Computed values

Task: estimate the r2SCAN meta-GGA result for an In atom (bonded to 5 O; 3.01 Å from the defect) at interstitial H (charge -1; as a hydroxyl; nearest metals In at 2.5 Å, In at 2.7 Å, Ga at 2.9 Å, In at 3.0 Å and Ga at 3.0 Å) in amorphous InGaZnO4 of low density (5.53 g/cm³) (remark: not checked against measurements; a learned potential made the glass; it may ionize in a larger cell; metals trap two of the electrons, and in HSE06 such forms are almost never as stable as charge +1; without the cell's charged background, about 0.2 eV higher per unit of positive charge; with the core hole its sign may differ).
Answer: initial-state contribution to the In 1s binding energy shift from the average over In atoms in the defect-free film 0.01 eV and In 1s binding energy shift without final-state effects, relative to the same atom in the absence of the defect 0.00 eV

Task: estimate the r2SCAN meta-GGA result for an In atom (bonded to 6 O; 3.99 Å from the defect) at an O vacancy holding one H (charge +1; as H on metal; the missing O was bonded to 2 In and 1 Ga; nearest metals In at 2.0 Å, In at 2.2 Å, Ga at 2.9 Å, In at 3.3 Å and In at 3.9 Å) in amorphous In-Ga-Zn oxide (In:Ga:Zn = 4:1:1) (remark: not checked against measurements; a learned potential made the glass; includes a lasting rearrangement of the glass; without the cell's charged background, about 0.2 eV higher per unit of positive charge; with the core hole its sign may differ).
Answer: initial-state contribution to the In 1s binding energy shift from the average over In atoms in the defect-free film 0.18 eV and In 1s binding energy shift without final-state effects, relative to the same atom in the absence of the defect 0.38 eV

Q: What does r2SCAN meta-GGA give for an In atom (bonded to 6 O; 3.23 Å from the defect) at an O vacancy (charge 0; the missing O was bonded to 1 In and 2 Ga; nearest metals Ga at 1.6 Å, In at 1.6 Å, Ga at 2.7 Å, Ga at 3.0 Å and In at 3.2 Å) in amorphous In-Ga oxide (In:Ga = 1:1) (remark: not checked against measurements; a learned potential made the glass; with the core hole its sign may differ)?
A: The initial-state contribution to the In 1s binding energy shift from the average over In atoms in the defect-free film is -0.10 eV and the In 1s binding energy shift without final-state effects, relative to the same atom in the absence of the defect is -0.01 eV.

Task: estimate the r2SCAN meta-GGA result for an In atom (bonded to 5 O; 2.81 Å from the defect) at interstitial H (charge -1; as a hydroxyl; nearest metals In at 2.6 Å, In at 2.6 Å, In at 2.8 Å, In at 2.9 Å and In at 3.0 Å) in amorphous indium gallium zinc oxide with an atomic ratio of In:Ga:Zn = 10:1:1 (remark: not checked against measurements; a learned potential made the glass; it may ionize in a larger cell; metals trap two of the electrons, and in HSE06 such forms are almost never as stable as charge +1; includes a lasting rearrangement of the glass; without the cell's charged background, about 0.2 eV higher per unit of positive charge; with the core hole its sign may differ).
Answer: initial-state contribution to the In 1s binding energy shift from the average over In atoms in the defect-free film 0.09 eV and In 1s binding energy shift without final-state effects, relative to the same atom in the absence of the defect -0.07 eV

Q: What does r2SCAN meta-GGA give for an In atom (bonded to 5 O; 2.74 Å from the defect) at interstitial H (charge +1; as a hydroxyl; nearest metals In at 2.5 Å, Ga at 2.6 Å, In at 2.7 Å, In at 2.7 Å and In at 2.8 Å) in amorphous indium gallium zinc oxide with an atomic ratio of In:Ga:Zn = 3:1:1 (remark: not checked against measurements; a learned potential made the glass; without the cell's charged background, about 0.2 eV higher per unit of positive charge; with the core hole its sign may differ)?
A: The initial-state contribution to the In 1s binding energy shift from the average over In atoms in the defect-free film is 0.67 eV and the In 1s binding energy shift without final-state effects, relative to the same atom in the absence of the defect is 0.31 eV.

Task: estimate the r2SCAN meta-GGA result for an In atom (bonded to 5 O; 3.41 Å from the defect) at interstitial H (charge -1; as H on metal; nearest metals In at 1.7 Å, Zn at 2.3 Å, Ga at 3.0 Å, In at 3.4 Å and In at 3.4 Å) in amorphous In-Ga-Zn oxide (In:Ga:Zn = 2:1:1) (remark: not checked against measurements; a learned potential made the glass; usually not the lowest form at this charge; without the cell's charged background, about 0.2 eV higher per unit of positive charge; with the core hole its sign may differ).
Answer: initial-state contribution to the In 1s binding energy shift from the average over In atoms in the defect-free film -0.14 eV and In 1s binding energy shift without final-state effects, relative to the same atom in the absence of the defect 0.01 eV

Q: What does r2SCAN meta-GGA give for an In atom (bonded to 5 O; 3.85 Å from the defect) at interstitial H (charge -1; as H on metal; nearest metals In at 1.9 Å, In at 2.1 Å, In at 3.0 Å, Zn at 3.3 Å and Ga at 3.6 Å) in amorphous indium gallium zinc oxide with an atomic ratio of In:Ga:Zn = 4:2:3 (remark: not checked against measurements; a learned potential made the glass; usually not the lowest form at this charge; without the cell's charged background, about 0.2 eV higher per unit of positive charge; with the core hole its sign may differ)?
A: The initial-state contribution to the In 1s binding energy shift from the average over In atoms in the defect-free film is -0.16 eV and the In 1s binding energy shift without final-state effects, relative to the same atom in the absence of the defect is -0.06 eV.

Task: estimate the r2SCAN meta-GGA result for an In atom (with a share of the trapped electrons; neighbours O at 2.10, 2.17, 2.24, 2.37 and 2.49 Å; nearest metal In at 3.07 Å; 1.82 Å from the defect) at an O vacancy holding one H (charge -1; as H on metal; the missing O was bonded to 2 In and 1 Zn; nearest metals In at 1.6 Å, In at 1.8 Å, Zn at 2.3 Å, In at 3.2 Å and In at 3.3 Å) in amorphous InZnO_x (In/Zn = 1/1) (remark: not checked against measurements; a learned potential made the glass; the structure isn't a minimum in HSE06; it may ionize in a larger cell; metals trap two of the electrons, and in HSE06 such forms are almost never as stable as charge +1; without the cell's charged background, about 0.2 eV higher per unit of positive charge; with the core hole its sign may differ).
Answer: initial-state contribution to the In 1s binding energy shift from the average over In atoms in the defect-free film 0.42 eV and In 1s binding energy shift without final-state effects, relative to the same atom in the absence of the defect 0.41 eV

Task: estimate the r2SCAN meta-GGA result for an In atom (bonded to 5 O; 2.70 Å from the defect) at interstitial H (charge -1; as a hydroxyl; nearest metals In at 2.7 Å, In at 2.7 Å, In at 2.7 Å, In at 2.8 Å and In at 2.9 Å) in amorphous InGaO_x (In/Ga = 3/1) (remark: not checked against measurements; a learned potential made the glass; it may ionize in a larger cell; metals trap two of the electrons, and in HSE06 such forms are almost never as stable as charge +1; without the cell's charged background, about 0.2 eV higher per unit of positive charge; with the core hole its sign may differ).
Answer: initial-state contribution to the In 1s binding energy shift from the average over In atoms in the defect-free film 0.54 eV and In 1s binding energy shift without final-state effects, relative to the same atom in the absence of the defect 0.50 eV

Q: What does r2SCAN meta-GGA give for an In atom (bonded to 5 O; 3.31 Å from the defect) at interstitial H (charge +1; as a hydroxyl; nearest metals In at 2.6 Å, In at 2.8 Å, In at 2.9 Å, In at 3.2 Å and In at 3.3 Å) in In<sub>2</sub>O<sub>3</sub> (amorphous) (remark: not checked against measurements; a learned potential made the glass; without the cell's charged background, about 0.2 eV higher per unit of positive charge; with the core hole its sign may differ)?
A: The initial-state contribution to the In 1s binding energy shift from the average over In atoms in the defect-free film is 0.10 eV and the In 1s binding energy shift without final-state effects, relative to the same atom in the absence of the defect is 0.03 eV.

Task: estimate the r2SCAN meta-GGA result for an In atom (bonded to 5 O; 3.98 Å from the defect) at an O vacancy holding two H (charge +2; as one H on metal and a hydroxyl; the missing O was bonded to 2 In, 1 Ga and 1 Zn; nearest metals Ga at 1.7 Å, In at 2.2 Å, Zn at 2.6 Å, In at 2.7 Å and Ga at 3.7 Å) in amorphous indium gallium zinc oxide with an atomic ratio of In:Ga:Zn = 1:3:2 (remark: not checked against measurements; a learned potential made the glass; without the cell's charged background, about 0.2 eV higher per unit of positive charge; with the core hole its sign may differ).
Answer: initial-state contribution to the In 1s binding energy shift from the average over In atoms in the defect-free film 0.36 eV and In 1s binding energy shift without final-state effects, relative to the same atom in the absence of the defect 0.04 eV

Q: What does r2SCAN meta-GGA give for an In atom (bonded to 4 O and 1 H; to 5 O without the defect; 1.89 Å from the defect) at an O vacancy holding one H (charge +1; as H on metal; the missing O was bonded to 2 In and 2 Zn; nearest metals In at 2.1 Å, Zn at 2.2 Å, Zn at 2.6 Å, In at 2.6 Å and Zn at 3.3 Å) in amorphous In-Zn oxide (In:Zn = 2:1) (remark: not checked against measurements; a learned potential made the glass; without the cell's charged background, about 0.2 eV higher per unit of positive charge; with the core hole its sign may differ)?
A: The initial-state contribution to the In 1s binding energy shift from the average over In atoms in the defect-free film is 0.46 eV and the In 1s binding energy shift without final-state effects, relative to the same atom in the absence of the defect is 0.28 eV.

Q: What does r2SCAN meta-GGA give for an In atom (bonded to 6 O; 2.72 Å from the defect) at interstitial H (charge -1; as a hydroxyl; nearest metals Zn at 2.3 Å, Zn at 2.5 Å, Zn at 2.6 Å, In at 2.7 Å and Zn at 3.0 Å) in amorphous InZnO_x (In/Zn = 1/3) (remark: not checked against measurements; a learned potential made the glass; it may ionize in a larger cell; metals trap two of the electrons, and in HSE06 such forms are almost never as stable as charge +1; without the cell's charged background, about 0.2 eV higher per unit of positive charge; with the core hole its sign may differ)?
A: The initial-state contribution to the In 1s binding energy shift from the average over In atoms in the defect-free film is -0.10 eV and the In 1s binding energy shift without final-state effects, relative to the same atom in the absence of the defect is 0.03 eV.

Task: estimate the r2SCAN meta-GGA result for an In atom (bonded to 5 O; 3.87 Å from the defect) at an O vacancy holding two H (charge 0; as two H on metals; the missing O was bonded to 2 In and 1 Zn; nearest metals In at 2.1 Å, In at 2.1 Å, Zn at 2.2 Å, In at 3.2 Å and Zn at 3.2 Å) in amorphous indium gallium zinc oxide with an atomic ratio of In:Ga:Zn = 5:1:3 (remark: not checked against measurements; a learned potential made the glass; with the core hole its sign may differ).
Answer: initial-state contribution to the In 1s binding energy shift from the average over In atoms in the defect-free film 0.09 eV and In 1s binding energy shift without final-state effects, relative to the same atom in the absence of the defect 0.03 eV